DFT results

low-density a-InGaZnO4 (ρ = 4.75 g/cm³), H atom (neighbours Ga at 1.66 Å (which has 3 O), In at 1.98 Å (3 O); nearest O at 2.77 and 2.80 Å) at an O vacancy holding one H (charge 0; as H on metal; the missing O was bonded to 2 In and 1 Ga; nearest metals Ga at 1.8 Å, In at 2.0 Å, In at 3.0 Å, Zn at 3.1 Å and In at 3.8 Å); HSE06 on r2SCAN geometries (remark: not checked against measurements; a learned potential made the glass; this form is never the stable one in HSE06); ¹H Fermi contact hyperfine coupling: 3.5 MHz; smallest-magnitude principal value of the ¹H hyperfine tensor: 1.7 MHz; second-strongest principal hyperfine coupling to the hydrogen-1 nucleus: 1.7 MHz; ¹H hyperfine coupling tensor principal component (largest in magnitude): 7.0 MHz